Calculated properties

| Formula | Space group | Theory | Remark | Volume per atom [Å^3/atom] |
|---|---|---|---|---|
| TiMnAu4 | No. 65 | DFT (PBEsol) | doubtful: it relaxed to a cell whose proportions differ from the given one's by over 8% | 16.3 |